DFT results

Q: What does HSE06 on r2SCAN geometries give for an O atom (bonded to 2 Ga and 1 Zn; 2.80 Å from the defect) at interstitial H (charge -1; as a hydroxyl; nearest metals Zn at 2.4 Å, Ga at 2.5 Å, Ga at 2.6 Å, Zn at 2.7 Å and Ga at 3.0 Å) in amorphous oxide of Ga and Zn in the atomic ratio 1:1 (remark: such values missed their lab check; a learned potential made the glass; metals trap two of the electrons; includes a lasting rearrangement of the glass)?
A: The electric quadrupole coupling constant C_Q of the O-17 nucleus is -5.17 MHz.

Q: What does r2SCAN with HSE06 band edges give for a Ni interstitial in cubic CdS [F-43m, no. 216] (at the chemical-potential limit giving the lowest formation energy, Δμ(Ni) = 0 eV (elemental reference)) (remark: a lower state may be missing; an unsure finite-size correction; not checked against measurements)?
A: The ΔE_f(q = +3) with the Fermi energy at the VBM is -0.28 eV.

Task: estimate the r2SCAN+rVV10 in VASP result for the SiH₂I₂ adsorption complex on clean Pt(111) (coverage 0.94 per nm², reacted: split into SiH (on Pt), H (on Pt) and 2 × I (on Pt), 1 Si-H and 2 I-Si bonds opened) (remark: this method missed its lab check).
Answer: reactive adsorption energy from the gas (negative if exothermic) -4.96 eV

Task: estimate the ωB97M-V//ωB97X-D3(BJ) result for gaseous BMe(SiMe3) (name: methyl(trimethylsilyl)boron) (remark: not checked against measurements).
Answer: EA (adiabatic) 0.37 eV

Q: What does DFT (PBEsol) give for randomly distributed substitutional Co on Ti sites in TiSi₂ [Fddd, no. 70] (c = 2.9/100 per lattice site, or 9% relative to Ti sites only)?
A: The r.m.s. atomic displacement √⟨u²⟩ relative to the lattice sites is 0.04 angstrom and the maximum principal strain across cells, referenced to the volume-matched perfect crystal, with an uncertainty of up to 2 percentage points is 0.4 %.

Task: estimate the hybrid DFT (HSE06) result for B on P's site in Ga3AlP4 [P-43m] (an ordered alloy).
Answer: most positive thermodynamically stable charge state 0.00 e and lowest thermodynamically stable charge state -2 e

Q: What does PBEsol on HSE06 geometries give for La substituting for Zr complexed with La substituting for Zr in zircon (ZrSiO₄) (charge -1, spin 1/2, about Cs symmetry, nucleus: Zr with 8 O at 2.08 to 2.32 Å, 4.53 Å from the atom with the most spin) (remark: the isotropic part is numerically unsure by about 3 MHz; the isotropic part lacks core polarization)?
A: The isotropic hyperfine parameter a for zirconium-91 is -0.53 MHz.

Task: estimate the RPBE//rev-vdW-DF2 result for SiH2Cl2 adsorbed on Ru/Si-terminated CsCl-type RuSi(110) precovered with 6.2 CO per nm² (0.97 nm² cell) (remark: the same calculation in rev-vdW-DF2 missed its lab check on clean surfaces; an adsorbed state may be short-lived; it may split as it lands).
Answer: change in adsorption energy relative to the clean surface (positive = weaker binding) 1.09 eV

Task: estimate the rev-vdW-DF2 result for an ordered monolayer of the silanetriol C7H10O3Si (O-H* + R-Si(OH)3 → O-Si(OH)2R* + H2O, R = benzyl) on α-quartz SiO₂(0001) with a surface concentration of geminal silanols of 9.7 × 10¹⁴ cm⁻² (coverage 4.87 molecules nm⁻², 2 per surface cell) (remark: this kind of calculation missed its lab check; the silanes aren't cross-linked; includes a rearrangement of the surface).
Answer: SAM thickness (uncoated surface's top atom to molecules' top atom, H atoms excluded) 7.2 angstrom

Task: estimate the rev-vdW-DF2 result for a 4-atom molybdenum nucleus on the clean monoclinic WO₃(001) surface (most stable structure located, not reacted with the substrate) (remark: the same calculation in r2SCAN+rVV10 missed its lab check; an atom lies within the surface; rests on an intact structure that is metastable against reacting with the surface).
Answer: per-atom dissociation energy of the supported cluster into isolated adatoms -0.17 eV

Q: What does DFT (r2SCAN) give for an O atom (bonded to 1 Ga and 2 Zn; 3.79 Å from the defect) at an O vacancy (charge +2; the missing O was bonded to 3 Ga; nearest metals Ga at 2.5 Å, Ga at 3.3 Å, Zn at 3.3 Å, Zn at 3.4 Å and Ga at 3.5 Å) in amorphous oxide of Ga and Zn in the atomic ratio 2:1 (remark: not checked against measurements; a learned potential made the glass; includes a lasting rearrangement of the glass; without the cell's charged background, about 0.2 eV higher per unit of positive charge; with the core hole its sign may differ)?
A: The initial-state oxygen 1s core-electron binding energy minus its mean value in the film without defects is -0.88 eV and the O 1s BE shift (initial state only, same atom, defective minus pristine) is -0.12 eV.

Task: estimate the hybrid DFT (HSE06) result for S substituting for O complexed with Sn substituting for Hf in monoclinic HfO₂ [P2₁/c, no. 14] (charge +1, spin 1/2, on the O site with 3 Hf at a mean 2.08 Å, about C1 symmetry, nucleus: O with 2 Hf at 2.08 to 2.09 Å, 1 Sn at 2.22 Å and 1 S at 2.37 Å, 2.37 Å from the atom with the most spin) (remark: this charge is never the stable one).
Answer: isotropic hyperfine parameter a for ¹⁷O -58.4 MHz, anisotropic part b of the ¹⁷O hyperfine interaction (A∥ = a_iso + 2b) -58.5 MHz, ¹⁷O quadrupole coupling constant -4.59 MHz, η 0.19, Voronoi atomic spin population ρ 0.350 electrons and local s-channel spin population (PAW-sphere projection) 0.009 electrons

Q: What does DFT (PBEsol) give for the band of the antisymmetric C-H stretch of CH3 bonded to O (2 modes per cell) at the reacting site before the step OMe* → O* + CH3* (earlier: OMe is adsorbed alone) on clean Ru(0001) (lateral cell size 1.0 nm²) (remark: such values missed their lab check in r2SCAN+rVV10)?
A: The intensity-weighted ⟨ν̃_harm⟩ is 3028 cm⁻¹.

Q: What does optB86b-vdW on r2SCAN geometries give for interstitial Mo diffusion in HfB₂ [P6/mmm, no. 191] (remark: not checked against measurements; a lower path may be missing)?
A: The migration energy in the (001) plane is 1.95 eV, the upper bound on the migration barrier for three-dimensional diffusion is 2.15 eV and the interstitial migration energy E_m along a path that never takes a substitutional site is 0.88 eV.

Task: estimate the DFT (PBEsol) result for Ho-doped monoclinic Hf₀.₅Zr₀.₅O₂ (P21/c) with Ho on 12.5% of cation sites and charge-compensating vacancies on 3.12% of O sites (fully relaxed, single Hf₁₄Zr₁₄Ho₄O₆₂ SQS) (remark: not checked against measurements; 4f levels left out).
Answer: computed E_g (counting any defect levels) 3.59 eV

Task: estimate the optB88-vdW//rev-vdW-DF2 result for the reaction CuCl* + H* → Cu* + HCl* on Al-terminated θ-CuAl2(001) precovered with 19.2 H per nm² (1.46 nm² cell) (remark: the same calculation in rev-vdW-DF2 missed its lab check on clean surfaces' barriers; the surface itself rearranges; the layer rearranges into a higher form than its reference, and a lower one may exist).
Answer: activation energy relative to the separately adsorbed reactants 2.39 eV and reverse barrier height, E_b,rev, from products at infinite separation on the surface 0.93 eV

Q: What does HSE06 on r2SCAN geometries give for a Zn atom (bonded to 4 O; 2.80 Å from the defect) at interstitial H (charge +1; as a hydroxyl; nearest metals Zn at 2.4 Å, Zn at 2.4 Å, Zn at 2.5 Å, In at 2.7 Å and Zn at 2.8 Å) in amorphous In-Ga-Zn oxide (In:Ga:Zn = 1:1:2) (remark: such values missed their lab check; a learned potential made the glass; includes a lasting rearrangement of the glass; the sign means little, as η is near 1)?
A: The QCC C_Q for Zn-67 is -16.3 MHz.

Task: estimate the hybrid DFT (HSE06) result for an Ag interstitial in alpha-Al₂O₃ [R-3c, no. 167] (charge +2, spin 1/2, about Ci symmetry, nucleus: O with 4 Al at 1.92 to 2.10 Å and 1 Ag at 2.07 Å, 2.07 Å from the atom with the most spin, mean of 4 alike).
Answer: isotropic hyperfine parameter a for ¹⁷O -39.7 MHz, anisotropic part b of the ¹⁷O hyperfine interaction (A∥ = a_iso + 2b) -24.2 MHz, Voronoi atomic spin population ρ 0.133 electrons, local s-channel spin population (PAW-sphere projection) 0.006 electrons and p-orbital spin population in the atom's PAW sphere 0.118 electrons

Task: estimate the r2SCAN ΔSCF on r2SCAN+rVV10 geometries result for a Zr atom (bonded to 4 Cl, and to 2 N of the surface) of intact adsorbed ZrCl4 on amorphous Si2N2O with 1.7 NH2, 3.4 OH and 3.4 NH per nm² (coverage 0.85 per nm²) (remark: its lab check passed, but had no case like this; one small patch, and a learned potential made the glass; the surface is metastable, as it has a lower form; its calibration, in a metal, may not carry over; less sure for a transition metal in a compound).
Answer: E_B(Zr 3d5/2) (adsorbate-free surface E_vac = 0, calibrated to one experimental line) 187.43 eV

Q: What does optB88-vdW//rev-vdW-DF2 give for the reaction ScCp3* + H* → ScCp2* + CpH* on Al/Sc-terminated Al3Sc(111) precovered with 6.9 H per nm² (simulation cell of 2.03 nm² in the surface plane) (remark: the same calculation in rev-vdW-DF2 missed its lab check on clean surfaces' barriers; the surface itself rearranges; the search may have missed a lower arrangement of the layer; a lower path, on which other bonds change too, may exist; only an estimate, as no saddle converged; the clean surface's cell may differ in width; the clean surface's value is doubtful)?
A: The transition-state destabilisation relative to the clean surface, both energies referenced to the gas (positive = less stable) is 0.90 eV.

Q: What does r2SCAN+rVV10 give for a shorted capacitor of polar (Pca21) Hf0.5Zr0.5O2 (001) on Ti-ended TiN(111) and under Nb-ended NbN(111) (8 cation planes thick, ordered alloy, rock-salt TiN and rock-salt NbN strained to fit the film, abrupt single-domain model, polarization counted from cubic fluorite, polarized away from the top interface, planes counted from the interface that the polarization points away from) (remark: not checked against measurements; an electrode reconstructed; the film became distorted at an interface)?
A: The layer-resolved density of states at E_F for cation layer 7 is 0.055 per eV per cation and the layer-resolved density of states at E_F for cation layer 8 is 0.30 per eV per cation.

Task: estimate the r2SCAN+rVV10 result for the reaction TaCl5 → TaCl4* + Cl* (dissociative adsorption) on bare Al(111) (1.10 nm² cell).
Answer: ZPE contribution to the surface reaction barrier E_a, referenced to the adsorbed reactant -0.01 eV, change in the transition-state energy on including ZPE, versus separated reactants -0.01 eV, ZPE contribution to the adsorption energy of the precursor state before reaction 0.00 eV and zero-point vibrational energy (ZPVE) correction to the reaction energy of the product relative to the separated reactants -0.01 eV

Task: estimate the DD-PBE0 on HSE06 geometries result for Ca substituting for Ga complexed with Ca substituting for Ga in wurtzite GaN [P6₃mc, no. 186] (charge -1, spin 1/2, about Cs symmetry, nucleus: Ga with 4 N at 1.91 to 1.94 Å, 1.91 Å from the atom with the most spin, mean of 2 alike).
Answer: e²qQ/h for ⁶⁹Ga 11.9 MHz and Voronoi atomic spin population ρ -0.005 electrons

Task: estimate the PBEsol on r2SCAN geometries result for Mn on O's site in IrO2 [P42/mnm] (remark: not checked against measurements).
Answer: solution energy of Mn relative to bulk Mn and O₂ 4.47 eV

Q: What does RPBE-D3(0) on r2SCAN+rVV10 geometries give for single N atom on free-standing graphene, divacancy with 4 rim C → O substitutions (remark: barely checked against measurements)?
A: The binding energy at the most stable site (relative to the free atom, positive if bound) is 2.38 eV, the adsorption energy vs ½ N₂ at the lowest-energy site is 2.65 eV and the ΔE vs a pristine-sheet adatom (deepest site) is -1.73 eV.

Task: estimate the DFT (PBEsol) result for the band of the Mo-F stretch of F bonded to Mo and W (4 modes per cell) at the reacting site before the step WF5* → WF4* + F* (earlier: WF6 dissociates at its bond to F) on bare Mo(110) (1.1 nm² cell) (remark: such values missed their lab check in r2SCAN+rVV10).
Answer: intensity-weighted ⟨ν̃_harm⟩ 347 cm⁻¹

Task: estimate the r2SCAN+rVV10 result for an unsupported 8-cation-layer slab model of the (01-12) surface of α-Al₂O₃ (corundum, R-3c) (2×2 surface cell of 97 Å² with 1 La on Al sites in the outermost cation layer, unterminated, Miller indices referred to a 4.8 × 4.8 × 13.0 Å cell) (remark: not checked against measurements).
Answer: average change in bond vectors upon doping, cation layer 1 counted from the surface near the dopants 0.19 angstrom, average change in bond vectors upon doping, cation layer 2 counted from the surface near the dopants 0.07 angstrom, average change in bond vectors upon doping, cation layer 3 counted from the surface near the dopants 0.02 angstrom, average change in bond vectors upon doping, cation layer 4 counted from the surface near the dopants 0.01 angstrom, average change in bond vectors upon doping, cation layer 5 counted from the surface near the dopants 0.00 angstrom and average change in bond vectors upon doping, cation layer 6 counted from the surface near the dopants 0.00 angstrom

Q: What does r2SCAN with HSE06 band edges give for interstitial Fe in ferroelectric LiTaO3 [R3c] (remark: a lower state may be missing; less sure for a partly filled d or f shell; a charge may not be stable; the host's gap is unsure)?
A: The (2−/0) CTL above the VBM is 5.20 eV and the (2−/0) CTL below the CBM is 0.24 eV.

Task: estimate the DFT (r2SCAN) result for the 13 non-hydroxyl O atoms (those within 4 Å of the defect) at interstitial H (charge -1; as a hydroxyl; nearest metals Ga at 2.5 Å, Ga at 2.5 Å, Ga at 2.7 Å, Ga at 3.2 Å and Ga at 3.2 Å) in am-Ga₂O₃ (remark: not checked against measurements; a learned potential made the glass; metals trap two of the electrons; without the cell's charged background, about 0.2 eV higher per unit of positive charge).
Answer: mean initial-state ΔE_B(O 1s) relative to the same atoms with no defect -0.11 eV

Q: What does HSE06 on r2SCAN geometries give for an O atom (bonded to 3 In and 1 Ga; 3.27 Å from the defect) at an O vacancy holding one H (charge +1; as H on metal; the missing O was bonded to 4 In; nearest metals In at 2.0 Å, In at 2.2 Å, In at 2.4 Å, In at 2.6 Å and In at 3.3 Å) in amorphous oxide of In and Ga in the atomic ratio 3:1 (remark: such values missed their lab check; a learned potential made the glass)?
A: The electric quadrupole coupling constant C_Q of the O-17 nucleus is 1.36 MHz.

Q: What does r2SCAN ΔSCF on r2SCAN+rVV10 geometries give for a Ga atom (in a molecule with no bond to the surface; bonded to 3 C) of intact adsorbed GaEt3 on adsorbate-free CoSi₂(111) cut to expose an intact Si-Co-Si sandwich layer (0.91 nm⁻² coverage) (remark: not checked against measurements; at best metastable, as a reacted form is lower)?
A: The initial-state part of the Ga 2p3/2 shift (relative to Ga bonded to 3 C in gaseous GaEt3, after adding the adsorbate-free surface's work function) is 0.10 eV.

Q: What does DFT (r2SCAN) give for dissolved Mo in Ta4N5 [I4/m] (rich limits set by the pure elements or spontaneous vacancies, ignoring other compounds) (remark: not checked against measurements)?
A: The equilibrium activation energy for diffusion by the interstitial mechanism, relative to its most stable site (Ta-rich limit) is 5.16 eV and the equilibrium activation energy for diffusion by the interstitial mechanism, relative to its most stable site (N-rich limit) is 7.12 eV.